Calculated properties

## reaction Si₂Br₆(g) + e⁻ → SiBr₃SiBr₂⁺(g) + Br(g) + 2e⁻, parent molecule: hexabromodisilane
B2GP-PLYP-D3(BJ)//ωB97X-D3(BJ) results
remark: not checked against measurements
E_th (thermochemical, 0 K): 11.05 eV

## bare NiAl(110), N atom (bonded to 2 C and Hf, and to Al of the surface; one of 2 alike) of intact adsorbed Hf(NMe2)4, coverage 1.08 per nm²
r²SCAN ΔSCF on r²SCAN+rVV10 geometries results
remark: not checked against measurements
ΔBE(N 1s) vs. N bonded to 2 C and Hf in Hf(NMe2)4(g) after adding Φ of the adsorbate-free surface: 0.03 eV
initial-state term of the nitrogen 1s core-level shift (CLS) after adding the adsorbate-free surface's work function, taking nitrogen bonded to 2 C and Hf in an isolated Hf[N(CH₃)₂]₄ molecule as zero: 1.91 eV
final-state (screening) part of the N 1s shift (relative to N bonded to 2 C and Hf in gaseous Hf(NMe2)4, after adding the adsorbate-free surface's work function): -1.88 eV

## amorphous SiO₂ with a surface OH concentration of 4.1 × 10¹⁴ cm⁻², etch step (*O)SiF3 + CH2F2(g) → *OCH2F + SiF4(g) (CH2F2 breaking the last Si-O back bond; once the site has reacted with 2 HF), at the Si that starts bonded to F at 1.56, F at 1.57, F at 1.57 and O at 1.60 Å, whose 1.60 Å bond breaks, 1.45 nm² cell
r²SCAN+rVV10 results
remark: one patch of a glass that a learned potential made; one site of one small amorphous model; the surface is metastable, as it has a lower form
theoretical initial thin-slab band gap including surface states: 6.43 eV
theoretical electronic gap of the thin slab model at the TS geometry, counting surface states: 2.59 eV
theoretical band gap E_g of the thin slab after reaction (surface states included, any gas-phase product removed): 6.22 eV

## isolated neutral Nb–W diatomic system, lowest electronic state found, positive if the W end is positive
scalar-relativistic r²SCAN results
dipole moment μ at an interatomic distance of 1.4 Å: -2.62 D
dipole moment μ at an interatomic distance of 1.5 Å: -2.68 D
dipole moment μ at an interatomic distance of 1.6 Å: -2.66 D
dipole moment μ at an interatomic distance of 1.8 Å: -2.48 D
dipole moment μ at an interatomic distance of 2 Å: -2.01 D

## CuZrSi (space group Pnma, no. 62), r2SCAN structure, axes b < a < c
HSE results
(ρ₀λ)_a, constant mean free path: 14.4 ×10⁻¹⁶ Ω m²
b-axis ρ₀λ figure of merit in the constant-mean-free-path approximation: 23.9 ×10⁻¹⁶ Ω m²
ρ₀λ product along c (constant mean free path approximation): 25.3 ×10⁻¹⁶ Ω m²
resistivity × mean free path (constant MFP, based on direction-averaged conductivity): 19.9 ×10⁻¹⁶ Ω m²

## Cl/Si(100)-(2×1) (1 ML, one Cl per dimer atom), surface Cl atom (bonded to Hf of the adsorbate; 3.2 Å above the adsorbate-free surface's top heavy atom) beside reacted HfI4 (split into ClHfI3 (with Cl from the slab, with no bond to the surface) and I (on Si)), coverage 0.85 per nm²
PBEsol ΔSCF on r²SCAN+rVV10 geometries results
remark: its lab check passed, but had no case like this; other products may be lower
Cl 2p3/2 BE (vs. E_vac of the adsorbate-free surface, one-point calibration to experiment): 204.75 eV

## oxidation of the Ge–Si bond in the SiGe cluster model Ge(SiH₃)(OH)₂-SiH₃ by Cl₂ in aqueous solution, 3 further explicit waters, etchant at 1 mol/L, one-step oxidation
B3LYP-D4/C-PCM results
remark: this method missed its lab check; ωB97M-V's barriers for Ge and SiGe are far above those from measured etch rates
ΔG at 25 °C from the lower to the upper of the two points defining the ωB97M-V barrier: 59.4 kJ mol⁻¹

## 4H-SiC(0001), with one H on each top Si atom, etch step (*C)3SiF + HF(g) + H2O(g) → (*C)2SiF2 + *CH + H2O(g) (HF breaking the Si-C back bond, with H2O as the proton's relay), 0.98 nm² cell
HSE06-D3(BJ)//r²SCAN+rVV10 results
remark: r2SCAN+rVV10 missed its lab check on barriers; on the hexagonally stacked one of this polytype's two terraces; the saddle covers only part of the step
activation energy from the adsorbed state: 3.21 eV
barrier height relative to the separated reactants: 2.46 eV
reverse barrier from the adsorbed products: 1.71 eV
overall reaction barrier, taken as the greatest climb from any state to a later one on the energy profile including desorption: 3.22 eV

## wurtzite GaN with La on 33.3% of the cation sites, (0001) film at +1% biaxial strain, one quasi-random Ga32La16N48 cell
DFT-LDA results
remark: not checked against measurements
piezoelectric coupling coefficient k_t^2: 5.8 %

## clean W(110), HfCl4 adsorbed on a full inhibitor layer of hexanethiol (bound by HexSH → C6H13S* + ½ H2; 6.1 per nm²), 1.48 nm² cell, gas at 10 Pa
transition-state theory on r²SCAN+rVV10 results
remark: not checked against measurements; with estimated vibrations
log10 of the equilibrium fractional coverage by the intact molecule at 250 °C, ignoring reactions: -10.8

## BaGe3 (space group P63/mmc), r2SCAN structure
r²SCAN results
mean Fermi velocity v_F: 11.6 ×10⁵ m/s

## gas-phase reaction Pb(NMe2)4 → Pb(NMe2)3 + NMe2
a collision-limit estimate on PBE0-D3(BJ) results
remark: not checked against measurements; at the collision or kT/h limit
log10(k∞,max/s⁻¹) at 300 °C: 13.1
log10(k∞,max/s⁻¹) at 400 °C: 13.1

## the gas-phase dissociative ionization e⁻ + GaF2Cl → GaFCl⁺ + F + 2 e⁻
r²SCAN-D4//ωB97X-D3(BJ) results
remark: not checked against measurements
E_th (thermochemical, 0 K): 13.85 eV

## amorphous Ta2O5 between TiN(001) electrodes with 5.2 more O per nm², Ti atom (bonded to 5 N at 1.94 to 2.13 Å; in the electrode's outer plane) in a stack
r²SCAN results
remark: one small model of the interface
Bader charge on Ti in the ground state: 1.92 e

## Mg at the coincidence-site interface formed by joining Mo(110) to Ru(0001), substituting on the most compressed Mo site, one solute atom per 1.05 nm², matched at 15:16 surface cells, rotated by 24.7°, Ru strained by 3% and 0.9%
r²SCAN results
remark: not checked against measurements; an idealized interface, with no sites tried inside the Ru
segregation energy relative to a substitutional site in bulk Mo (negative = favorable segregation): -0.16 eV

## palladium monosilicide (space group Pnma, no. 62), 0.2 at.% excess Pd
PBEsol + transition-state theory with r²SCAN vibrations results
remark: the same calculation in r2SCAN missed its lab check on diffusion in compounds; a lower path may exist
E_a of Pd net-transport diffusivity (not tracer) at 300 °C, ∥ c: 1.50 eV
log₁₀(D_c / cm² s⁻¹) for net Pd transport at 100 °C (non-tracer): -25.5
log₁₀(D_c / cm² s⁻¹) for net Pd transport at 300 °C (non-tracer): -18.4
log₁₀(D_c / cm² s⁻¹) for net Pd transport at 400 °C (non-tracer): -16.4

## perovskite SrTiO₃/BaZrO₃ (001) superlattice, 3 and 1 cation planes in turn, stress-free
HSE06 on r²SCAN+rVV10 geometries results
remark: not checked against measurements
E − 0.75 E(perovskite SrTiO₃) − 0.25 E(perovskite BaZrO₃): 114.3 meV per formula unit

## SiH₄ on clean monoclinic HfO₂(-111), coverage 0.76 per nm², reacted: split into SiH3 (on O) and H (on Hf), 1 Si-H bond opened
r²SCAN+rVV10 results
remark: not checked against measurements; other products may be lower
reactive adsorption energy relative to the gas-phase molecule (negative = exothermic): -0.92 eV

## isolated neutral Ba–Os diatomic system, lowest electronic state found, the interaction energy over the bare nuclei's repulsion
scalar-relativistic r²SCAN results
remark: not checked against measurements
interatomic screening function at 0.4 Å separation: 0.0579
interatomic screening function at 0.45 Å separation: 0.0453
interatomic screening function at 0.5 Å separation: 0.0363
interatomic screening function at 0.6 Å separation: 0.0241
interatomic screening function at 0.7 Å separation: 0.0161
interatomic screening function at 0.8 Å separation: 0.0110

## gaseous HfCl3(OPh)⁺, doublet, cation of: trichloro(phenoxo)hafnium
ωB97X-D3(BJ) results
center-to-ligand Hf-Cl separation: 2.294 Å
internuclear separation R(Hf–O): 2.019 Å
smallest Cl–Hf–Cl bond angle: 112 degrees
maximum bond angle θ(Cl-Hf-Cl): 113 degrees
smallest ∠(Cl–Hf–O): 105 degrees
widest Cl–Hf–O angle: 107 degrees

## gaseous SeMeBr, name: bromo(methyl)selenium
B2GP-PLYP-D3(BJ)//ωB97X-D3(BJ) results
remark: not checked against measurements
ionisation energy (vertical): 8.66 eV
adiabatic IE: 8.59 eV
EA (vertical): 0.31 eV
EA_adiab: 1.58 eV

## gas-phase reaction ZnMe2(py) → ZnMe2 + pyridine, py: pyridine
a collision-limit estimate on PBE0-D3(BJ) results
remark: not checked against measurements; at the collision or kT/h limit
log10(k∞,max/s⁻¹) at 200 °C: 13.0

## gaseous MnH2, name: manganese dihydride
PBE0-D3(BJ)//ωB97X-D3(BJ) results
remark: not checked against measurements
ionisation energy (vertical): 9.59 eV
ionization energy (adiabatic, cation rearranged): 8.31 eV
EA (vertical): 0.39 eV
EA_adiab: 0.40 eV
anion VDE: 0.39 eV

## reaction Mo(PhMe)2(g) + 3 NH3(g) → Mo(s) + 11/2 C2H4(g) + 3 HCN(g)
optB88-vdW//rev-vdW-DF2 results
remark: this method missed its lab check, putting depositions too far uphill
reaction energy from total electronic energies: 6.98 eV
free energy change of the reaction at 200 °C, 1 bar of each gas: 2.55 eV
free energy change of the reaction at 300 °C, 1 bar of each gas: 1.73 eV
free energy change of the reaction at 400 °C, 1 bar of each gas: 0.93 eV

## gas-phase dissociative electron attachment e⁻ + MoCpMe → MoMe⁻ + Cp
ωB97M-V//ωB97X-D3(BJ) results
remark: not checked against measurements
E_th (thermochemical, 0 K): 2.75 eV

## SiH₃CH₂CHCH₂* → SiH₂CH₂CHCH₂* + H* on Co/Si-terminated CoSi(100)
optB88-vdW//rev-vdW-DF2 results
remark: the same calculation in rev-vdW-DF2 missed its lab check; the barrier may be too low, as DFT didn't follow the whole path; it probably has a faster way to split
transition-state energy relative to the adsorbed reactant: 0.31 eV
transition-state energy relative to the gas-phase reactant: -1.78 eV

## intermediate in the gas-phase ligand-exchange reaction AlF₃ + AlH(CH₃)₂ → AlHF₂ + Al(CH₃)₂F, singlet, with both the old and the new bonds
ωB97X-D3(BJ) results
entropy relative to the separated reactants at 298 K and 1 bar: -165.7 J/(mol K)
length of the additional Al–Al bond between the two reactants: 2.67 Å
Al–Al Mayer bond order (additional bond between the reactants): 0.18
total Hirshfeld charge of the reactant 1 fragment: -0.13 e

## reaction dmap* → CH3N(CH3)CH2C(CH3)O* + H* on Ni/Si-terminated NiSi(111), dmap: 1-dimethylamino-2-propoxide
RPBE//rev-vdW-DF2 results
remark: not checked against measurements
reaction energy for separately adsorbed reactants and products: -0.06 eV

## lone Na atom on a substrate-free h-BN monolayer with a four-atom hole left by taking out one B and its three nearest neighbours
rev-vdW-DF2 on r²SCAN+rVV10 geometries results
remark: the same calculation in r2SCAN+rVV10 missed its lab check
binding strength at the deepest site, measured from the isolated atom (positive if bound): 0.51 eV
energy of the transition state for crossing the sheet, with the free atom as zero: 0.04 eV
energy change from an adatom on the pristine sheet to the most stable site: -0.36 eV
energy relative to an adatom on the pristine sheet at the transition state for passing through: 0.19 eV

## an isolated pair of neutral He and Bi atoms, lowest electronic state found, head-on collision, by centre-of-mass energy
scalar-relativistic LDA results
remark: not checked against measurements
minimum approach distance at an energy of 300 eV: 0.499 Å
minimum approach distance at an energy of 1000 eV: 0.3153 Å
minimum approach distance at an energy of 3000 eV: 0.1904 Å

## dissociation of adsorbed CH₃CO into adsorbed CH₃C and O on Cu(111)
rev-vdW-DF2 results
remark: not checked against measurements
reaction energy for separately adsorbed reactants and products: 0.90 eV

## B1 MgO with 1 substitutional Be on the Mg sublattice per 16-formula-unit supercell, (111) film clamped to the lattice of TiN, space group Cm, pseudocubic axes a ≤ b ≤ c, single domain at 0 K and fixed strain
r²SCAN+rVV10 with PBEsol's Born charges and ε∞ results
remark: not checked against measurements; r2SCAN+rVV10 misses the rise in permittivity seen in real (Be,Mg)O films
out-of-plane ε_r between E = −1 and +1 MV/cm: 10.0
induced out-of-plane polarisation at a field of 1 MV/cm: 0.80 μC cm⁻²
dielectric energy storage density under a field of 1 MV/cm perpendicular to the film: 0.40 J/cm³